[r²SCAN] W5Ag2 (space group C2/m), (100) surface, 9.2 Å film: mean distance to the nearest neighbour = 2.681 Å, distance between the film's outermost nuclei = 8.047 Å, shortest distance between two atoms = 2.644 Å
[GGA-PBEsol] MnFe2Ga(110) surface (space group Fm-3m), 6.0 Å thick film (remark: not the ground state): mean distance to the nearest neighbour = 2.392 Å, distance between the film's outermost nuclei = 4.431 Å, shortest distance between two atoms = 2.354 Å
[r²SCAN] V2Mo(110) surface (space group I4/mmm), 8.5 Å thick film: mean distance to the nearest neighbour = 2.519 Å, distance between the film's outermost nuclei = 6.416 Å, shortest distance between two atoms = 2.492 Å
[GGA-PBEsol] CsBeF3 (space group P212121), (100) surface, 4.8 Å film: mean distance to the nearest neighbour = 1.797 Å, distance between the film's outermost nuclei = 2.489 Å, shortest distance between two atoms = 1.498 Å
[r²SCAN] BaCa2Mg (space group P4mm), (110) surface, 11.6 Å film: mean distance to the nearest neighbour = 3.520 Å, distance between the film's outermost nuclei = 9.364 Å, shortest distance between two atoms = 3.262 Å
[r²SCAN] ordered Ba0.5Ca0.5Au(110) surface (space group P4/mmm), 10.6 Å thick film: mean distance to the nearest neighbour = 3.107 Å, distance between the film's outermost nuclei = 8.562 Å, shortest distance between two atoms = 2.975 Å
[GGA-PBEsol] MnNi2Al3, thin film exposing the (110) face, approximately 8 Å thick, with In on the outermost Al sites: mean distance to the nearest neighbour = 2.464 Å, height between the outermost atoms = 7.014 Å, distance from a replaced site to the nearest atom of the rest of the film = 2.546 Å
[r²SCAN] RbCrVCl6(11-20) surface (space group P312), 6.2 Å thick film: mean distance to the nearest neighbour = 2.390 Å, distance between the film's outermost nuclei = 6.154 Å, shortest distance between two atoms = 2.225 Å
[r²SCAN] La6CSb2(111) surface (space group Fm-3m), 5.8 Å thick film: mean distance to the nearest neighbour = 2.745 Å, distance between the film's outermost nuclei = 2.988 Å, shortest distance between two atoms = 2.524 Å
[r²SCAN] Pb3SSe2(11-20) surface (space group P-3m1), 6.4 Å thick film: mean distance to the nearest neighbour = 2.845 Å, distance between the film's outermost nuclei = 4.272 Å, shortest distance between two atoms = 2.703 Å
[GGA-PBEsol] ScGe, thin film exposing the (001) face, approximately 10 Å thick, with Zr on the outermost Sc sites: mean distance to the nearest neighbour = 2.738 Å, height between the outermost atoms = 7.472 Å, distance from a replaced site to the nearest atom of the rest of the film = 2.721 Å
[GGA-PBEsol] Au5Cu4, thin film exposing the (001) face, approximately 7 Å thick, with Ag on the outermost Au sites: mean distance to the nearest neighbour = 2.576 Å, height between the outermost atoms = 5.557 Å
[GGA-PBEsol] B2 UAs(110) surface, 12.2 Å thick film: mean distance to the nearest neighbour = 2.940 Å, distance between the film's outermost nuclei = 9.981 Å, shortest distance between two atoms = 2.869 Å
[r²SCAN] MgAg3ZnGa(100) surface (space group P2_1/m), 22.2 Å thick film: mean distance to the nearest neighbour = 2.743 Å, distance between the film's outermost nuclei = 21.13 Å, shortest distance between two atoms = 2.709 Å
[r²SCAN] MgCuP (space group P63mc), (10-10) surface, 6.8 Å film: mean distance to the nearest neighbour = 2.378 Å, distance between the film's outermost nuclei = 5.607 Å, shortest distance between two atoms = 2.200 Å
[r²SCAN] D024 ZrPt3(0001) surface (space group P6_3/mmc), 6.9 Å thick film: mean distance to the nearest neighbour = 2.792 Å, distance between the film's outermost nuclei = 4.578 Å, shortest distance between two atoms = 2.773 Å
[GGA-PBEsol] VNi2Ga(100) surface (space group I4/mmm), 7.8 Å thick film: mean distance to the nearest neighbour = 2.391 Å, distance between the film's outermost nuclei = 6.049 Å, shortest distance between two atoms = 2.360 Å
[r²SCAN] MnGaSi(110) surface (space group I4/mmm), 8.3 Å thick film (remark: doubtful): mean distance to the nearest neighbour = 2.389 Å, distance between the film's outermost nuclei = 6.446 Å, shortest distance between two atoms = 2.329 Å
[r²SCAN] V5WRu4(110) surface (space group P4/mmm), 8.5 Å thick film: mean distance to the nearest neighbour = 2.509 Å, distance between the film's outermost nuclei = 6.447 Å, shortest distance between two atoms = 2.392 Å
[r²SCAN] TiCo4Ge6(100) surface (space group I-42m), 9.1 Å thick film: mean distance to the nearest neighbour = 2.336 Å, distance between the film's outermost nuclei = 8.356 Å, shortest distance between two atoms = 2.239 Å
[r²SCAN] PdAu(100) surface (space group Pmma), 9.3 Å thick film: mean distance to the nearest neighbour = 2.801 Å, distance between the film's outermost nuclei = 7.096 Å, shortest distance between two atoms = 2.799 Å
[GGA-PBEsol] Mn3Fe3Co (space group R3m), (11-20) surface, 3.6 Å film (remark: not the ground state; doubtful): mean distance to the nearest neighbour = 2.305 Å, distance between the film's outermost nuclei = 2.758 Å, shortest distance between two atoms = 2.191 Å
[GGA-PBEsol] MnFe2(001) surface (space group Fmmm), 6.0 Å thick film: mean distance to the nearest neighbour = 2.371 Å, distance between the film's outermost nuclei = 3.857 Å, shortest distance between two atoms = 2.371 Å
[r²SCAN] ScZr4N4 (space group I4/m), (001) surface, 6.8 Å film: mean distance to the nearest neighbour = 2.199 Å, distance between the film's outermost nuclei = 4.729 Å, shortest distance between two atoms = 2.169 Å
[r²SCAN] Co3Ga4(0001) surface (space group R-3m), 6.4 Å thick film: mean distance to the nearest neighbour = 2.404 Å, distance between the film's outermost nuclei = 4.889 Å, shortest distance between two atoms = 2.374 Å
[GGA-PBEsol] RuB2, thin film exposing the (110) face, approximately 7 Å thick, with C on the outermost B sites: mean distance to the nearest neighbour = 1.833 Å, height between the outermost atoms = 5.531 Å, distance from a replaced site to the nearest atom of the rest of the film = 1.651 Å
[HSE] Cs5CuSb2(11-20) surface (space group R-3m), 12.7 Å thick film: mean distance to the nearest neighbour = 3.278 Å, distance between the film's outermost nuclei = 10.91 Å, shortest distance between two atoms = 2.521 Å
[r²SCAN] Sr2PtAl(11-20) surface (space group R3m), 4.3 Å thick film: mean distance to the nearest neighbour = 2.711 Å, distance between the film's outermost nuclei = 3.084 Å, shortest distance between two atoms = 2.431 Å
[GGA-PBEsol] MgAgBi, thin film exposing the (110) face, approximately 12 Å thick, with Au on the outermost Ag sites: mean distance to the nearest neighbour = 2.782 Å, height between the outermost atoms = 9.931 Å, distance from a replaced site to the nearest atom of the rest of the film = 2.613 Å
[r²SCAN] AgCu5Zn4(101) surface (space group P4/mmm), 5.7 Å thick film: mean distance to the nearest neighbour = 2.488 Å, distance between the film's outermost nuclei = 5.316 Å, shortest distance between two atoms = 2.408 Å
[r²SCAN] IrCu3(11-20) surface (space group R-3m), 7.8 Å thick film: mean distance to the nearest neighbour = 2.461 Å, distance between the film's outermost nuclei = 6.451 Å, shortest distance between two atoms = 2.391 Å
[r²SCAN] NaRhF6(001) surface (space group Fm-3m), 8.3 Å thick film: mean distance to the nearest neighbour = 1.908 Å, distance between the film's outermost nuclei = 8.013 Å, shortest distance between two atoms = 1.812 Å